trigonal RuAlInO6 (#163) by r2SCAN -> calculated VBM-to-CBM gap of the insulating spin channel 1.25 eV
monoclinic ScAu2NiO6 (#15) by r2SCAN+U -> calculated VBM-to-CBM gap of the insulating spin channel 1.69 eV
triclinic Rh2Cu2Ca5O12 (#1) by r2SCAN -> calculated VBM-to-CBM gap of the insulating spin channel 0.19 eV
KAgCrBr6 (P312) by r2SCAN+U+rVV10 -> calculated VBM-to-CBM gap of the insulating spin channel 3.32 eV
trigonal MoNpKO6 (#163) by r2SCAN -> calculated VBM-to-CBM gap of the insulating spin channel 3.01 eV
rhombohedral UCe3O8 (#166) by r2SCAN+U -> calculated VBM-to-CBM gap of the insulating spin channel 2.56 eV
tetragonal NaBr2F8 (#97) by r2SCAN -> calculated VBM-to-CBM gap of the insulating spin channel 4.17 eV
hexagonal TcK6As4 (#186) by r2SCAN+rVV10 -> calculated VBM-to-CBM gap of the insulating spin channel 0.85 eV
rhombohedral MgAg6F12 (#148) by r2SCAN -> calculated VBM-to-CBM gap of the insulating spin channel 3.04 eV
monoclinic MoEuSr2O6 (#14) by r2SCAN -> calculated VBM-to-CBM gap of the insulating spin channel 3.13 eV
rhombohedral Pu3BiK3S8 (#166) by r2SCAN+rVV10 -> calculated VBM-to-CBM gap of the insulating spin channel 2.69 eV
monoclinic PuPaBr6 (#12) by r2SCAN+rVV10 -> calculated VBM-to-CBM gap of the insulating spin channel 4.52 eV
tetragonal CuMnKAs2 (#119) by r2SCAN -> calculated VBM-to-CBM gap of the insulating spin channel 0.98 eV
trigonal ScMn2Sr3O9 (#164) by r2SCAN+U -> calculated VBM-to-CBM gap of the insulating spin channel 2.00 eV
tetragonal NpK4F10 (#87) by r2SCAN -> calculated VBM-to-CBM gap of the insulating spin channel 1.97 eV
Eu2AmMoO6 (P-1) by r2SCAN+U -> calculated VBM-to-CBM gap of the insulating spin channel 4.58 eV